At the PBEsol level, a neutral Ni-on-Pd antisite (next to 4 Fe, 2 Ni and 6 Pd) in FePd$_{2}$Ni [No. 10] (pure-element reservoirs, 32-atom supercell) shows an E$_{f}$ of 0.07 eV.
According to PBEsol, a neutral Au-on-Ga antisite (8-fold site) in LaAu$_{4}$Ga$_{3}$ [No. 123] (pure-element reservoirs, 32-atom supercell) has an E$_{f}$ of 0.93 eV.
At the r2SCAN level, a neutral K interstitial in KHg2AlS4 [I222] (32-atom cell, from the pure elements) shows an E$_{f}$ of -0.45 eV.
At the r²SCAN+rVV10 level, a neutral Se vacancy defect (site 1 of 2) in Cd$_{2}$Hg$_{3}$S$_{3}$Se$_{2}$ [No. 44] (pure-element reservoirs, 30-atom supercell) shows an E$_{f}$ of 1.92 eV.
According to r²SCAN+D3(BJ)-ATM, a neutral Sr vacancy defect (9-fold site) in Sr$_{5}$Au$_{2}$Ga [No. 69] (pure-element reservoirs, 32-atom supercell) (remark: doubtful: it includes the strain energy of another functional's geometry) has an E$_{f}$ of 1.58 eV.
According to PBEsol, a neutral Pd vacancy defect in Ca$_{2}$PdCuAl$_{4}$ [No. 38] (pure-element reservoirs, 32-atom supercell) has an E$_{f}$ of 2.76 eV.
According to HSE06, neutral C at an interstitial site in MgPd$_{2}$Cu [No. 123] (pure-element reservoirs, 32-atom supercell) (remark: doubtful: it includes the strain energy of another functional's geometry) has an E$_{f}$ of 2.51 eV.
According to r2SCAN, a neutral Cu vacancy defect in MgPd$_{9}$Cu$_{2}$ [No. 123] (pure-element reservoirs, 48-atom supercell) has an E$_{f}$ of 1.44 eV.
According to HSE06, a neutral Fe-on-Ru antisite in RuFe$_{2}$Al$_{3}$ [No. 123] (pure-element reservoirs, 24-atom supercell) (remark: doubtful: it includes the strain energy of another functional's geometry) has an E$_{f}$ of 1.50 eV.
According to PET-MAD-S 1.6 (machine-learned potential), a neutral Hg-on-Zn antisite (site 4 of 4) in Hg$_{2}$Zn$_{4}$STe$_{5}$ [No. 8] (pure-element reservoirs, 36-atom supercell) has an E$_{f}$ of 0.94 eV.
At the rVV10 level, a neutral Sb-on-As antisite in Sb$_{3}$AsTe$_{3}$ [No. 12] (pure-element reservoirs, 42-atom supercell) shows an E$_{f}$ of -0.13 eV.
At the PBEsol level, a neutral Te vacancy defect in MgPd$_{7}$Te$_{2}$ [No. 139] (pure-element reservoirs, 30-atom supercell) shows an E$_{f}$ of 2.85 eV.
At the HSE06 level, a neutral Si interstitial in Ge$_{5}$Si$_{4}$C [No. 8] (pure-element reservoirs, 30-atom supercell) (remark: doubtful: it includes the strain energy of another functional's geometry) shows an E$_{f}$ of -1.18 eV.
At the PBEsol level, a neutral Co vacancy defect (site 3 of 13) in Co$_{13}$Pd [No. 8] (Pd-rich environment, 42 atoms per supercell) shows an E$_{f}$ of 2.22 eV.
At the r²SCAN+SOC level, a neutral Ag-on-Mg antisite in Ba$_{3}$MgAg$_{2}$ [No. 123] (pure-element reservoirs, 24-atom supercell) (remark: doubtful) shows an E$_{f}$ of -0.12 eV.
At the PET-MAD-S 1.6 (machine-learned potential) level, a neutral In vacancy defect in BaYIn$_{2}$ [No. 123] (pure-element reservoirs, 32-atom supercell) shows an E$_{f}$ of 1.48 eV.
According to PBEsol, neutral O at an interstitial site in BaPd$_{2}$P [No. 141] (pure-element reservoirs, 32-atom supercell) has an E$_{f}$ of -2.39 eV.
At the r²SCAN+rVV10 level, a neutral Al-on-P antisite defect in NaAlPO4F [C2/c, #15] (48-atom cell, from the pure elements) shows an E$_{f}$ of 4.79 eV.
At the SevenNet-0+D3(BJ) (machine-learned potential) level, neutral Li at an interstitial site in LaBrI$_{2}$ [No. 11] (pure-element reservoirs, 32-atom supercell) shows an E$_{f}$ of -0.99 eV.
According to r2SCAN, a neutral Ni vacancy defect (10-fold site) in YTa$_{2}$Ni$_{9}$ [No. 166] (pure-element reservoirs, 36-atom supercell) has an E$_{f}$ of 1.99 eV.
At the AM05 level, a neutral Zr vacancy (site 1 of 2) in Zr2GaN [R3m] (28-atom cell, from the pure elements) (remark: doubtful: it includes the strain energy of another functional's geometry) shows an E$_{f}$ of 3.82 eV.
At the PBEsol level, a neutral Au vacancy defect in CaAuBi$_{2}$ [No. 129] (pure-element reservoirs, 32-atom supercell) shows an E$_{f}$ of 0.42 eV.
According to rVV10, a neutral S-on-Au antisite in AuHS [No. 39] (pure-element reservoirs, 48-atom supercell) has an E$_{f}$ of 1.22 eV.
According to r2SCAN, a neutral S vacancy defect (site 2 of 2) in Pt$_{3}$TeS$_{2}$Se$_{3}$ [No. 8] (pure-element reservoirs, 27-atom supercell) (remark: doubtful: it includes the strain energy of another functional's geometry) has an E$_{f}$ of 1.58 eV.
According to MACE-MPA-0 (machine-learned potential), a neutral Y vacancy (site 1 of 3) in Y5HfN6 [C2/m] (36-atom cell, from the pure elements) has an E$_{f}$ of 4.60 eV.
At the r2SCAN level, a neutral Ti-on-Sr antisite in Sr$_{2}$TiRuO$_{6}$ [No. 225] (pure-element reservoirs, 40-atom supercell) shows an E$_{f}$ of 1.40 eV.
At the PBEsol level, a neutral O vacancy defect (3-fold site) in CaBi$_{2}$SnO$_{6}$ [No. 146] (pure-element reservoirs, 40-atom supercell) shows an E$_{f}$ of 3.72 eV.
At the r2SCAN level, a neutral Ru vacancy defect in RuCoAl [No. 216] (pure-element reservoirs, 24-atom supercell) (remark: doubtful: it includes the strain energy of another functional's geometry) shows an E$_{f}$ of 1.32 eV.
According to mBEEF, a neutral Ge vacancy defect (site 2 of 2) in SnGe$_{2}$Te$_{3}$ [No. 156] (pure-element reservoirs, 24-atom supercell) (remark: doubtful: it includes the strain energy of another functional's geometry) has an E$_{f}$ of 0.15 eV.
At the HSE06 level, a neutral Cd-on-Th antisite in ThCdNAs [No. 166] (pure-element reservoirs, 32-atom supercell) (remark: doubtful: it includes the strain energy of another functional's geometry) shows an E$_{f}$ of 7.87 eV.
At the LDA level, a neutral Au vacancy defect (14-fold site) in CaPd$_{4}$Au$_{8}$ [No. 12] (pure-element reservoirs, 26-atom supercell) (remark: doubtful: it includes the strain energy of another functional's geometry) shows an E$_{f}$ of 1.56 eV.
According to AM05, a neutral Sn-on-Nb antisite in Heusler NbNi$_{2}$Sn (pure-element reservoirs, 32-atom supercell) (remark: doubtful: it includes the strain energy of another functional's geometry) has an E$_{f}$ of 0.72 eV.